Calculated properties

crystal	case	method	remark	concentration of defects at which the phonon thermal conductivity at room temperature falls by 10% [cm⁻³]	concentration of defects at which the phonon thermal conductivity at room temperature falls by 50% [cm⁻³]
α-gallium nitride	Na interstitial, charge +1, no free-carrier scattering, averaged over directions	PBEsol (partly with r²SCAN force constants) + T-matrix and Boltzmann transport	the same calculation in r2SCAN missed its lab check on dopants that give free carriers; the defect's scattering is probably a little low	8.8e+18	2e+20